First-principles data

According to r2SCAN+rVV10, aniline adsorbed on fluorinated wurtzite ZnO(10-10), with 11.9 F per nm² (molecular adsorption, coverage 0.75 nm⁻²) (remark: the surface is metastable, as it has a lower form; a bond of the surface opens) has a closest bonding distance of adsorbate N to surface Zn of 2.03 Å, a smallest H-acceptor separation among adsorbate-donated N-H···F hydrogen bonds of 2.02 Å, a largest change in C-N bond length on adsorption of 0.060 Å, a largest change in N-H bond length on adsorption of 0.016 Å and a maximum adsorption-induced C–C bond length change of -0.012 Å.
At the r2SCAN+rVV10 level, NH2 adsorbed on bare amorphous InGaZnO4 (coverage 0.86 per nm², intact) (remark: the gap nearly closes, so it's sensitive to the cell and method; one small patch, and a learned potential made the glass) shows a closest bonding distance of adsorbate N to surface Zn of 1.99 Å and a largest change in N-H bond length on adsorption of -0.011 Å.